First-principles data

1. the aqueous cleavage of the Si-Si bond of SiH(OSiH3)2-SiH3 (a cluster model of silicon's native oxide) by water, 3 further explicit waters, in pure water, associative path: LC-ωPBE-D3(BJ)/SMD//B3LYP-D4 (remark: this method missed its lab check) Gibbs energy of the reactant complex relative to the separated reactants (25 °C) 27.8 kJ/mol, Gibbs energy of the first transition state relative to the separated reactants (Si-O forms and 2 H transfers, 25 °C) 80.2 kJ/mol, Gibbs energy of the first intermediate relative to the separated reactants (adduct, 25 °C) 74.8 kJ/mol, Gibbs energy of the second transition state relative to the separated reactants (Si-Si breaks, 25 °C) 112.3 kJ/mol, Gibbs energy of the second intermediate relative to the separated reactants (with the bond broken and a new group on the center, 25 °C) 80.3 kJ/mol, Gibbs energy of the product complex relative to the separated reactants (25 °C) -96.4 kJ/mol
2. oxidation of the Ge–H bond in the SiGe cluster model GeH2(SiH3)–H by H2O2 in aqueous solution, extra explicit H2O: 3, etchant: 1 mol/L, mechanism: one-step oxidation: ωB97M-V/C-PCM//B3LYP-D4 (remark: this method missed its lab check) Gibbs energy of the reactant complex relative to the separated reactants (25 °C) 35.4 kJ/mol, Gibbs energy of the product complex relative to the separated reactants (25 °C) -331.7 kJ/mol
3. Si-Cl cleavage by HF2⁻(aq) in SiCl(OH)2-Cl, 3 additional explicit H₂O, etchant at 1 mol L⁻¹, associative reaction path: r2SCAN-D4/SMD//B3LYP-D4 (remark: this method missed its lab check) Gibbs energy of the reactant complex relative to the separated reactants (25 °C) -6.2 kJ/mol, Gibbs energy of the first transition state relative to the separated reactants (Si-F forms, 25 °C) 26.2 kJ/mol, Gibbs energy of the intermediate relative to the separated reactants (adduct, 25 °C) -22.5 kJ/mol, Gibbs energy of the second transition state relative to the separated reactants (Si-Cl breaks, 25 °C) -18.3 kJ/mol, Gibbs energy of the product complex relative to the separated reactants (25 °C) -81.8 kJ/mol
4. aqueous-phase Si–N bond breaking by H3PO4 in silicon nitride modeled by the Si(OH)F2-NHSiH3 cluster, 3 additional explicit H₂O, etchant at 1 mol L⁻¹, associative reaction path: ωB97M-V/C-PCM//B3LYP-D4 (remark: this method missed its lab check) Gibbs energy of the reactant complex relative to the separated reactants (25 °C) 21.9 kJ/mol, Gibbs energy of the first transition state relative to the separated reactants (Si-O forms, 25 °C) 26.3 kJ/mol, Gibbs energy of the first intermediate relative to the separated reactants (adduct, 25 °C) 15.9 kJ/mol, Gibbs energy of the second transition state relative to the separated reactants (H transfer, 25 °C) 33.6 kJ/mol, Gibbs energy of the second intermediate relative to the separated reactants (adduct, 25 °C) 2.0 kJ/mol, Gibbs energy of the product complex relative to the separated reactants (25 °C) -24.5 kJ/mol
5. aqueous-phase Si–N bond breaking by HF in silicon nitride modeled by the Si(OH)F2-NHSiH3 cluster, 3 additional explicit H₂O, etchant at 1 mol L⁻¹, associative reaction path: DLPNO-CCSD(T)/CBS//B3LYP-D4 plus ωB97M-V/SMD solvation (remark: this method missed its lab check) Gibbs energy of the reactant complex relative to the separated reactants (25 °C) 24.9 kJ/mol, Gibbs energy of the first transition state relative to the separated reactants (Si-F forms and 2 H transfers, 25 °C) 44.8 kJ/mol, Gibbs energy of the first intermediate relative to the separated reactants (adduct, 25 °C) 14.5 kJ/mol, Gibbs energy of the second transition state relative to the separated reactants (H transfer, 25 °C) 21.9 kJ/mol, Gibbs energy of the second intermediate relative to the separated reactants (adduct, 25 °C) -17.6 kJ/mol, Gibbs energy of the product complex relative to the separated reactants (25 °C) -42.8 kJ/mol
6. splitting of the Ge–Ge bond of the SiGe model cluster GeH(SiH3)2-GeH3 in water with HF2⁻ as the etching species, microsolvated by 3 additional H2O, c(etchant) = 1 mol/L, direct path without an adduct: PBE0-D3(BJ)/SMD//B3LYP-D4 (remark: this method missed its lab check) Gibbs energy of the reactant complex relative to the separated reactants (25 °C) 29.6 kJ/mol, Gibbs energy of the first transition state relative to the separated reactants (Ge-F forms and Ge-Ge breaks, 25 °C) 173.0 kJ/mol, Gibbs energy of the intermediate relative to the separated reactants (with the bond broken and a new group on the center, 25 °C) 154.0 kJ/mol, Gibbs energy of the product complex relative to the separated reactants (25 °C) 66.8 kJ/mol
7. aqueous In(OH)2(H2O)-AsH2 + HBr reaction (In–As cleavage, InAs cluster model), 1 M pre-complexed etchant, +3 explicit H2O, new metal-ligand bond forms first: DLPNO-CCSD(T)/CBS//B3LYP-D4 plus ωB97M-V/SMD solvation (remark: this method missed its lab check; includes the metal's uptake of water; the metal may hold too few waters) Gibbs energy of the reactant complex relative to the separated reactants (25 °C) -52.0 kJ/mol, Gibbs energy of the first transition state relative to the separated reactants (In-Br forms, 25 °C) -33.6 kJ/mol, Gibbs energy of the first intermediate relative to the separated reactants (with the bond whole and a new group other than water on the metal, 25 °C) -77.4 kJ/mol, Gibbs energy of the second transition state relative to the separated reactants (3 H transfers, 25 °C) 31.2 kJ/mol, Gibbs energy of the second intermediate relative to the separated reactants (with the bond whole and a new group other than water on the metal, 25 °C) -15.7 kJ/mol, Gibbs energy of the third transition state relative to the separated reactants (In-As breaks, 25 °C) -8.5 kJ/mol
8. Si–O bond scission in Si(OH)3-OSi(OH)3, a molecular model of SiO2, via acidic hydrolysis with H3O⁺ in water, 1 further explicit water, etchant at 1 mol/L, associative path: ωB97M-V/SMD//B3LYP-D4 (remark: this method missed its lab check; with so few waters the separated reactants lie too high, so the etchant seems too reactive) Gibbs energy of the reactant complex relative to the separated reactants (25 °C) 22.7 kJ/mol, Gibbs energy of the intermediate relative to the separated reactants (adduct, 25 °C) 73.9 kJ/mol, Gibbs energy of the second transition state relative to the separated reactants (Si-O breaks and H transfer, 25 °C) 83.0 kJ/mol, Gibbs energy of the product complex relative to the separated reactants (25 °C) 43.9 kJ/mol
9. the aqueous cleavage of the Ge-H bond of GeH3-H by water, 3 further explicit waters, in pure water, direct path with no adduct: ωB97M-V/C-PCM//B3LYP-D4 (remark: this method missed its lab check) Gibbs energy of the reactant complex relative to the separated reactants (25 °C) 25.9 kJ/mol, Gibbs energy of the transition state relative to the separated reactants (Ge-O forms, Ge-H breaks and 4 H transfers, 25 °C) 197.1 kJ/mol, Gibbs energy of the product complex relative to the separated reactants (25 °C) 16.8 kJ/mol
10. oxidation of the Si-Si bond in the silicon cluster model SiH(SiH3)F-SiH3 by H2O2 in aqueous solution, multistep oxidation in 1 M etchant with 3 extra explicit solvent waters: PBE0-D3(BJ)/SMD//B3LYP-D4 (remark: this method missed its lab check) Gibbs energy of the reactant complex relative to the separated reactants (25 °C) 24.3 kJ/mol, Gibbs energy of the intermediate relative to the separated reactants (adduct, 25 °C) 42.0 kJ/mol, Gibbs energy of the second transition state relative to the separated reactants (Si-O forms, Si-Si breaks, O-O breaks and H transfer, 25 °C) 63.1 kJ/mol, Gibbs energy of the product complex relative to the separated reactants (25 °C) -476.6 kJ/mol
11. rupture of the Si–N linkage of Si(OH)3–NH2 (a molecular model of silicon nitride) on reaction with the F⁻ ion in water, no further explicit waters, etchant at 1 mol/L, associative path: PBE0-D3(BJ)/SMD//B3LYP-D4 (remark: this method missed its lab check; with so few waters the separated reactants lie too high, so the etchant seems too reactive) Gibbs energy of the reactant complex relative to the separated reactants (25 °C) -36.5 kJ/mol, Gibbs energy of the first transition state relative to the separated reactants (Si-F forms, 25 °C) 24.1 kJ/mol, Gibbs energy of the intermediate relative to the separated reactants (adduct, 25 °C) -18.1 kJ/mol, Gibbs energy of the product complex relative to the separated reactants (25 °C) -72.5 kJ/mol
12. aqueous cleavage of the Si-H bond of Si-H at a corner of a ten-atom cage cut from silicon and capped with H, as on a (111) face (a cluster model of silicon) by water, 3 additional explicit water molecules, pure water, associative mechanism: ωB97M-V/SMD//B3LYP-D4 (remark: this method missed its lab check) Gibbs energy of the reactant complex relative to the separated reactants (25 °C) 18.3 kJ/mol, Gibbs energy of the intermediate relative to the separated reactants (adduct, 25 °C) 118.6 kJ/mol, Gibbs energy of the second transition state relative to the separated reactants (Si-H breaks and 2 H transfers, 25 °C) 148.5 kJ/mol, Gibbs energy of the product complex relative to the separated reactants (25 °C) -22.2 kJ/mol
13. aqueous cleavage of the Si-Si bond of SiH3-SiH3 (a cluster model of silicon) by water (helped by F⁻), microsolvated by 3 additional H2O, c(etchant) = 1 mol/L, direct path without an adduct: LC-ωPBE-D3(BJ)/SMD//B3LYP-D4 (remark: this method missed its lab check) Gibbs energy of the reactant complex relative to the separated reactants (25 °C) 30.3 kJ/mol, Gibbs energy of the intermediate relative to the separated reactants (with the bond broken and a new group on the center, 25 °C) 106.0 kJ/mol, Gibbs energy of the second transition state relative to the separated reactants (3 H transfers, 25 °C) 106.8 kJ/mol, Gibbs energy of the product complex relative to the separated reactants (25 °C) -43.6 kJ/mol
14. F⁻-induced scission of the In–O bond of In(OH)2(H2O)-OSi(OH)3 (a model cluster for In silicate) in water, 3 extra explicit H2O, [etchant] = 1 M, incoming ligand coordinates to the metal first: ωB97M-V/C-PCM//B3LYP-D4 (remark: this method missed its lab check; includes the metal's uptake of water; the metal may hold too few waters; forms with a further bridge, which can be much lower, were left out) Gibbs energy of the reactant complex relative to the separated reactants (25 °C) -22.8 kJ/mol, Gibbs energy of the first transition state relative to the separated reactants (In-F forms, 25 °C) -9.0 kJ/mol, Gibbs energy of the first intermediate relative to the separated reactants (with the bond whole and a new group other than water on the metal, 25 °C) -57.2 kJ/mol, Gibbs energy of the second transition state relative to the separated reactants (2 H transfers, 25 °C) -23.7 kJ/mol, Gibbs energy of the second intermediate relative to the separated reactants (with the bond whole and a new group other than water on the metal, 25 °C) -43.6 kJ/mol, Gibbs energy of the third transition state relative to the separated reactants (In-O breaks, 25 °C) -23.0 kJ/mol
15. aqueous Y(OH)2(H2O)-OY(OH)2(H2O) + H3PO4 reaction (Y–O cleavage, Y2O3 cluster model), 3 extra explicit H2O, [etchant] = 1 M, incoming ligand coordinates to the metal first: ωB97M-V/SMD//B3LYP-D4 (remark: this method missed its lab check; includes the metal's uptake of water; the metal may hold too few waters; forms with a further bridge, which can be much lower, were left out) Gibbs energy of the reactant complex relative to the separated reactants (25 °C) -112.0 kJ/mol, Gibbs energy of the first intermediate relative to the separated reactants (with the bond whole and a new group other than water on the metal, 25 °C) -139.3 kJ/mol, Gibbs energy of the second intermediate relative to the separated reactants (with the bond whole and a new group other than water on the metal, 25 °C) -147.2 kJ/mol, Gibbs energy of the third transition state relative to the separated reactants (Y-O forms, 25 °C) -130.1 kJ/mol, Gibbs energy of the third intermediate relative to the separated reactants (with the bond whole and a new group other than water on the metal, 25 °C) -136.4 kJ/mol, Gibbs energy of the fourth transition state relative to the separated reactants (H transfer, 25 °C) -134.2 kJ/mol
16. HF-assisted hydrolysis of the Si–O bond in Si(CH3)3-OSiH3 (a low-k organosilicate cluster model) in aqueous solution, microsolvated by 3 additional H2O, c(etchant) = 1 mol/L, direct path without an adduct: ωB97M-V/C-PCM//B3LYP-D4 (remark: this method missed its lab check) Gibbs energy of the reactant complex relative to the separated reactants (25 °C) 33.5 kJ/mol, Gibbs energy of the transition state relative to the separated reactants (Si-O forms, Si-O breaks and 5 H transfers, 25 °C) 118.7 kJ/mol, Gibbs energy of the product complex relative to the separated reactants (25 °C) 44.0 kJ/mol
17. Ge-Ge scission by HF2⁻(aq) (Ge model cluster: Ge(GeH3)F2-GeH3), 3 additional explicit H₂O, etchant at 1 mol L⁻¹, associative reaction path: r2SCAN-D4/SMD//B3LYP-D4 (remark: this method missed its lab check) Gibbs energy of the reactant complex relative to the separated reactants (25 °C) 16.7 kJ/mol, Gibbs energy of the first intermediate relative to the separated reactants (adduct, 25 °C) 9.8 kJ/mol, Gibbs energy of the second intermediate relative to the separated reactants (with the bond broken and a new group on the center, 25 °C) 103.6 kJ/mol, Gibbs energy of the third transition state relative to the separated reactants (2 H transfers, 25 °C) 101.3 kJ/mol, Gibbs energy of the product complex relative to the separated reactants (25 °C) -9.3 kJ/mol
18. the aqueous cleavage of the Si-O bond of Si(OSiH3)(OH)2-OSiH3 (a cluster model of SiO2) by HCl, 3 further explicit waters, etchant at 1 mol/L, its parts already together, associative path: PBE0-D3(BJ)/SMD//B3LYP-D4 (remark: this method missed its lab check) Gibbs energy of the reactant complex relative to the separated reactants (25 °C) 9.5 kJ/mol, Gibbs energy of the intermediate relative to the separated reactants (adduct, 25 °C) 85.0 kJ/mol, Gibbs energy of the second transition state relative to the separated reactants (Si-O breaks, 25 °C) 93.3 kJ/mol, Gibbs energy of the product complex relative to the separated reactants (25 °C) 59.3 kJ/mol
19. the aqueous cleavage of the Si-H bond of Si(SiH3)3-H (a cluster model of silicon) by HF with H3O⁺, 3 further explicit waters, etchant at 1 mol/L, its parts already together, direct path with no adduct: ωB97M-V/C-PCM//B3LYP-D4 (remark: this method missed its lab check) Gibbs energy of the reactant complex relative to the separated reactants (25 °C) 40.4 kJ/mol, Gibbs energy of the transition state relative to the separated reactants (Si-F forms, Si-H breaks and 3 H transfers, 25 °C) 129.3 kJ/mol, Gibbs energy of the product complex relative to the separated reactants (25 °C) -17.9 kJ/mol
20. aqueous wet-etch step in which two HF together break the Si-O bond of the SiO2 model Si(OH)2F-OSi(OH)3, associative route in 1 M pre-associated etchant with 3 extra explicit solvent waters: ωB97M-V/C-PCM//B3LYP-D4 (remark: this method missed its lab check) Gibbs energy of the reactant complex relative to the separated reactants (25 °C) 31.2 kJ/mol, Gibbs energy of the first transition state relative to the separated reactants (Si-F forms and H transfer, 25 °C) 47.9 kJ/mol, Gibbs energy of the first intermediate relative to the separated reactants (adduct, 25 °C) 31.6 kJ/mol, Gibbs energy of the second transition state relative to the separated reactants (H transfer, 25 °C) 49.7 kJ/mol, Gibbs energy of the second intermediate relative to the separated reactants (adduct, 25 °C) 46.6 kJ/mol, Gibbs energy of the product complex relative to the separated reactants (25 °C) 12.9 kJ/mol
21. the aqueous oxidation of the Ge-Ge bond of Ge(GeH3)(SiH3)(OH)-GeH3 (a cluster model of SiGe) by peracetic acid, 3 further explicit waters, etchant at 1 mol/L, one-step oxidation: LC-ωPBE-D3(BJ)/SMD//B3LYP-D4 (remark: this method missed its lab check) Gibbs energy of the reactant complex relative to the separated reactants (25 °C) 16.8 kJ/mol, Gibbs energy of the transition state relative to the separated reactants (3 Ge-O bonds form, Ge-Ge breaks and O-O breaks, 25 °C) 157.1 kJ/mol, Gibbs energy of the product complex relative to the separated reactants (25 °C) -362.2 kJ/mol
22. the aqueous cleavage of the Si-N bond of Si(OH)3-NH2 (a cluster model of silicon nitride) by F⁻ with NH4⁺, 3 further explicit waters, etchant at 1 mol/L, its parts already together, associative path: ωB97M-V/SMD//B3LYP-D4 (remark: this method missed its lab check) Gibbs energy of the reactant complex relative to the separated reactants (25 °C) 26.0 kJ/mol, Gibbs energy of the first transition state relative to the separated reactants (Si-F forms and H transfer, 25 °C) 40.8 kJ/mol, Gibbs energy of the intermediate relative to the separated reactants (adduct, 25 °C) -17.5 kJ/mol, Gibbs energy of the second transition state relative to the separated reactants (Si-N breaks, 25 °C) -3.4 kJ/mol, Gibbs energy of the product complex relative to the separated reactants (25 °C) -18.7 kJ/mol
23. aqueous cleavage of the As-O bond of As(OH)2-OAs(OH)2 (a cluster model of the native oxide of a III-V compound of As) by H2O2 (keeping its O-O bond), microsolvated by 3 additional H2O, c(etchant) = 1 mol/L, direct path without an adduct: r2SCAN-D4/SMD//B3LYP-D4 (remark: this method missed its lab check) Gibbs energy of the reactant complex relative to the separated reactants (25 °C) 6.0 kJ/mol, Gibbs energy of the transition state relative to the separated reactants (As-O forms, As-O breaks and H transfer, 25 °C) 62.7 kJ/mol, Gibbs energy of the product complex relative to the separated reactants (25 °C) 12.9 kJ/mol
24. the aqueous cleavage of the Si-C bond of Si(OH)3-C(SiH3)3 (a cluster model of SiC or SiCO) by OH⁻, 3 further explicit waters, etchant at 1 mol/L, associative path: ωB97M-V/C-PCM//B3LYP-D4 (remark: this method missed its lab check) Gibbs energy of the reactant complex relative to the separated reactants (25 °C) -23.9 kJ/mol, Gibbs energy of the first transition state relative to the separated reactants (Si-O forms, 25 °C) 33.0 kJ/mol, Gibbs energy of the intermediate relative to the separated reactants (adduct, 25 °C) 12.5 kJ/mol, Gibbs energy of the second transition state relative to the separated reactants (Si-C breaks and H transfer, 25 °C) 38.3 kJ/mol, Gibbs energy of the product complex relative to the separated reactants (25 °C) -77.9 kJ/mol
25. the aqueous cleavage of the Y-O bond of YCl2(H2O)-OY(OH)2(H2O) (a cluster model of Y2O3) by H3PO4, 3 further explicit waters, etchant at 1 mol/L, a path on which the metal first binds the new group: PBE0-D3(BJ)/SMD//B3LYP-D4 (remark: this method missed its lab check; includes the metal's uptake of water; the metal may hold too few waters; forms with a further bridge, which can be much lower, were left out) Gibbs energy of the reactant complex relative to the separated reactants (25 °C) -125.1 kJ/mol, Gibbs energy of the first transition state relative to the separated reactants (Y-O forms, 25 °C) -115.2 kJ/mol, Gibbs energy of the first intermediate relative to the separated reactants (with the bond whole and a new group other than water on the metal, 25 °C) -165.6 kJ/mol, Gibbs energy of the second transition state relative to the separated reactants (H transfer, 25 °C) -128.7 kJ/mol, Gibbs energy of the second intermediate relative to the separated reactants (with the bond whole and a new group other than water on the metal, 25 °C) -130.8 kJ/mol, Gibbs energy of the third transition state relative to the separated reactants (Y-O breaks, 25 °C) -123.8 kJ/mol
26. combined attack of HF and H3O⁺ in water that cleaves the Ge–N bond of the oxidized germanium nitride surface model Ge(OH)3-NHGe(OH)3, associative route in 1 M pre-associated etchant with 3 extra explicit solvent waters: ωB97M-V/C-PCM//B3LYP-D4 (remark: this method missed its lab check) Gibbs energy of the reactant complex relative to the separated reactants (25 °C) 26.4 kJ/mol, Gibbs energy of the first transition state relative to the separated reactants (Ge-F forms, 25 °C) 22.8 kJ/mol, Gibbs energy of the intermediate relative to the separated reactants (adduct, 25 °C) -21.8 kJ/mol, Gibbs energy of the second transition state relative to the separated reactants (Ge-N breaks, 25 °C) 1.2 kJ/mol, Gibbs energy of the product complex relative to the separated reactants (25 °C) -47.5 kJ/mol
27. B(OH)F-OSi(OH)3 + H3PO4 reaction in water (B–O cleavage, borosilicate glass cluster model), 3 additional explicit H₂O, etchant at 1 mol L⁻¹, associative reaction path: r2SCAN-D4/SMD//B3LYP-D4 (remark: this method missed its lab check) Gibbs energy of the reactant complex relative to the separated reactants (25 °C) 10.4 kJ/mol, Gibbs energy of the first intermediate relative to the separated reactants (adduct, 25 °C) -11.3 kJ/mol, Gibbs energy of the second transition state relative to the separated reactants (2 H transfers, 25 °C) 23.8 kJ/mol, Gibbs energy of the second intermediate relative to the separated reactants (adduct, 25 °C) 23.1 kJ/mol, Gibbs energy of the third transition state relative to the separated reactants (B-O breaks, 25 °C) 33.0 kJ/mol, Gibbs energy of the product complex relative to the separated reactants (25 °C) 13.3 kJ/mol
28. the aqueous cleavage of the Si-Si bond of Si(SiH3)2(OH)-SiH3 (a cluster model of silicon) by HF2⁻, 1 further explicit water, etchant at 1 mol/L, associative path: ωB97M-V/SMD//B3LYP-D4 (remark: this method missed its lab check; with so few waters the separated reactants lie too high, so the etchant seems too reactive) Gibbs energy of the reactant complex relative to the separated reactants (25 °C) 15.8 kJ/mol, Gibbs energy of the first transition state relative to the separated reactants (Si-F forms, 25 °C) 50.5 kJ/mol, Gibbs energy of the first intermediate relative to the separated reactants (adduct, 25 °C) 31.0 kJ/mol, Gibbs energy of the second intermediate relative to the separated reactants (with the bond broken and a new group on the center, 25 °C) 60.6 kJ/mol, Gibbs energy of the product complex relative to the separated reactants (25 °C) -101.6 kJ/mol
29. aqueous cleavage of the Si-N bond of Si(NH2)3-N(SiH3)2 (a cluster model of silicon nitride) by HO2⁻ (keeping its O-O bond), 3 additional explicit H₂O, etchant at 1 mol L⁻¹, associative reaction path: PBE0-D3(BJ)/SMD//B3LYP-D4 (remark: this method missed its lab check) Gibbs energy of the reactant complex relative to the separated reactants (25 °C) 12.9 kJ/mol, Gibbs energy of the first transition state relative to the separated reactants (Si-O forms, 25 °C) 41.8 kJ/mol, Gibbs energy of the intermediate relative to the separated reactants (adduct, 25 °C) 31.8 kJ/mol, Gibbs energy of the second transition state relative to the separated reactants (Si-N breaks and H transfer, 25 °C) 66.7 kJ/mol, Gibbs energy of the product complex relative to the separated reactants (25 °C) -11.9 kJ/mol
30. oxidation of the Si–Si bond in the silicon cluster model Si(OH)3-SiH3 by HO2⁻ in aqueous solution, multistep oxidation in 1 M etchant with 6 extra explicit solvent waters: LC-ωPBE-D3(BJ)/SMD//B3LYP-D4 (remark: this method missed its lab check) Gibbs energy of the reactant complex relative to the separated reactants (25 °C) -4.6 kJ/mol, Gibbs energy of the first transition state relative to the separated reactants (Si-O forms, 25 °C) 28.8 kJ/mol, Gibbs energy of the intermediate relative to the separated reactants (adduct, 25 °C) 11.3 kJ/mol, Gibbs energy of the second transition state relative to the separated reactants (Si-O forms, Si-Si breaks, O-O breaks and H transfer, 25 °C) 57.6 kJ/mol, Gibbs energy of the product complex relative to the separated reactants (25 °C) -549.8 kJ/mol
31. the aqueous cleavage of the Si-Si bond of SiH2(SiH3)-SiH3 (a cluster model of silicon) by water (helped by NH3), 3 further explicit waters, etchant at 1 mol/L, associative path: ωB97M-V/C-PCM//B3LYP-D4 (remark: this method missed its lab check) Gibbs energy of the reactant complex relative to the separated reactants (25 °C) 35.7 kJ/mol, Gibbs energy of the first transition state relative to the separated reactants (Si-O forms, 25 °C) 81.1 kJ/mol, Gibbs energy of the first intermediate relative to the separated reactants (adduct, 25 °C) 75.1 kJ/mol, Gibbs energy of the second transition state relative to the separated reactants (Si-Si breaks, 25 °C) 90.6 kJ/mol, Gibbs energy of the second intermediate relative to the separated reactants (with the bond broken and a new group on the center, 25 °C) 76.7 kJ/mol, Gibbs energy of the third transition state relative to the separated reactants (H transfer, 25 °C) 78.5 kJ/mol
32. wet-etch step in which aqueous OH⁻ breaks the Si-N bond of the SiCN cluster model Si(NH2)3-NHCH3, 3 additional explicit H₂O, etchant at 1 mol L⁻¹, associative reaction path: PBE0-D3(BJ)/SMD//B3LYP-D4 (remark: this method missed its lab check) Gibbs energy of the reactant complex relative to the separated reactants (25 °C) 21.0 kJ/mol, Gibbs energy of the first transition state relative to the separated reactants (Si-O forms, 25 °C) 78.3 kJ/mol, Gibbs energy of the first intermediate relative to the separated reactants (adduct, 25 °C) 44.3 kJ/mol, Gibbs energy of the second intermediate relative to the separated reactants (adduct, 25 °C) 27.4 kJ/mol, Gibbs energy of the product complex relative to the separated reactants (25 °C) -30.5 kJ/mol